Simulation summary

At the optPBE-vdW level, the trigonal In$_{2}$GeSTe$_{2}$(11$\bar{2}$0) surface [P3m1] (8.3 Å slab) shows a WF of 4.80 eV.
At the HSEsol level, an ultrathin sheet of trigonal Nb$_{2}$CSe$_{2}$ [P$\bar{3}$m1] (2 ML) (remark: doubtful) shows a WF of 5.26 eV.
According to HSE06, the (10$\bar{1}$0) surface of hexagonal ZrRhAs (zirconium rhodium arsenide) [P$\bar{6}$2m] (11.5 Å slab) (remark: doubtful: the cell's symmetry or starting geometry may have kept it from a lower structure) has a WF of 3.44 eV.
At the PBEsol level, the tetragonal intermetallic Ca$_{5}$ZnIn$_{4}$(110) surface [P4/mmm] (5.3 Å slab) (remark: doubtful: the cells may differ in a second way, such as a distortion that only some of them made, so their differences needn't come from the stated change) shows a WF of 2.99 eV.
According to HSE06, the (010) surface of monoclinic CeCoC$_{2}$ (cerium cobalt carbide) [Cc] (13.0 Å slab) has a WF of 2.90 eV.
According to HSE12s, the rhombohedral intermetallic LaPdCuGa(11$\bar{2}$0) surface [R3m] (6.5 Å slab) has a WF of 3.41 eV.
At the PBEsol level, a (101) film of CaCoSb2 (about 8 Å thick (on the ordered crystal's own axes), with Bi for the outermost Sb) shows a WF of 4.11 eV.
According to PBEsol, the rhombohedral intermetallic Ca$_{4}$PdAu$_{2}$Ag(11$\bar{2}$0) surface [R$\bar{3}$m] (10.1 Å slab) has a WF of 2.82 eV.
According to r²SCAN, the (10-10) surface of RhPdAs [P-62m] (22.3 Å film) has a WF of 4.66 eV.
At the HISS level, the monoclinic intermetallic V$_{4}$Rh(001) surface [C2/m] (7.9 Å slab) shows a WF of 3.92 eV.
According to PBEsol, the (100) surface of tetragonal CoNbGe$_{2}$ (cobalt niobium germanide) [P4/nmm] (5.5 Å slab) has a WF of 4.60 eV.
According to PBEsol, a (10-10) film of Sc6MnAs2 (about 12 Å thick (on the ordered crystal's own axes), with Ti for the outermost Sc) has a WF of 3.53 eV.
According to r²SCAN, the rhombohedral Ti$_{2}$Zr$_{2}$C$_{3}$N(11$\bar{2}$0) surface [R$\bar{3}$m] (4.7 Å slab) has a WF of 3.57 eV.
At the r2SCAN+D3(BJ) level, an ultrathin sheet of monoclinic VMoNbS$_{6}$ (vanadium molybdenum niobium sulfide) [Cm] (2 ML) (remark: doubtful) shows a WF of 5.97 eV.
At the HISS level, the (11$\bar{2}$0) surface of hexagonal TaNbInC (tantalum niobium indium carbide) [P$\bar{6}$m2] (7.9 Å slab) shows a WF of 3.76 eV.
According to PBEsol, a (110) film of Zr3RuO (about 9 Å thick (on the ordered crystal's own axes)) has a WF of 3.32 eV.
At the PBEsol level, the tetragonal intermetallic Ru$_{4}$FeGa$_{5}$(110) surface [P4/mmm] (8.4 Å slab) shows a WF of 4.78 eV.
According to r²SCAN, a (010) film of VRh5 (about 11 Å thick, with Ir for the outermost Rh) has a WF of 5.13 eV.
At the HISS level, the rhombohedral Zr$_{3}$NO(0001) surface [R$\bar{3}$] (20.8 Å slab) shows a WF of 4.19 eV.
According to PBEsol, the tetragonal intermetallic Pu$_{2}$Rh$_{2}$In(100) surface [P4/mbm] (7.4 Å slab) has a WF of 3.16 eV.
According to HSE06, the tetragonal intermetallic Ti$_{2}$NiAl(100) surface [I4/mmm] (6.2 Å slab) has a WF of 4.11 eV.
According to BEEF-vdW, the tetragonal intermetallic MnNi$_{3}$(100) surface [I4/mmm] (3.5 Å slab) (remark: not the ground state) has a WF of 4.66 eV.
At the SG4 level, the (010) surface of Mg2La3In4 [C2/m] (9.9 Å film) shows a WF of 3.38 eV.
At the r²SCAN level, the tetragonal intermetallic HfTiZnGa(100) surface [I$\bar{4}$m2] (6.2 Å slab) shows a WF of 3.95 eV.
According to PBEsol, the (110) surface of tetragonal Ti$_{2}$Pt$_{2}$GaSb (titanium platinum gallium antimonide) [I$\bar{4}$2d] (10.7 Å slab) has a WF of 4.26 eV.
At the r²SCAN level, the cubic intermetallic YbTl$_{3}$(111) surface [Pm$\bar{3}$m] (8.2 Å slab) shows a WF of 3.62 eV.
According to HSE06, a thin (101)-oriented layer of Mg$_{2}$Pt$_{4}$Pd$_{2}$B (magnesium platinum palladium boride) (~9 Å thick ({111} of the parent cubic lattice), outermost Mg replaced by Ag) has a WF of 5.07 eV.
According to optB86b-vdW, the (100) surface of MgZn2Al2 [I4/mmm] (11.6 Å film) has a WF of 4.42 eV.
At the PBEsol level, the monoclinic intermetallic Fe$_{2}$Co$_{2}$Al$_{7}$(100) surface [C2/m] (8.9 Å slab) shows a WF of 4.23 eV.
At the HSEsol level, the (100) surface of monoclinic Ga$_{2}$Al$_{3}$O$_{8}$ (gallium aluminum oxide) [C2/m] (13.5 Å slab) shows a WF of 7.73 eV.
According to r²SCAN, the (110) surface of MgHfZrAg [P4mm] (4.5 Å film) has a WF of 3.60 eV.
At the HSE06 level, a thin (110)-oriented layer of intermetallic WRh$_{8}$ (approximately 11 Å thick, {100} in cubic notation) shows a WF of 4.79 eV.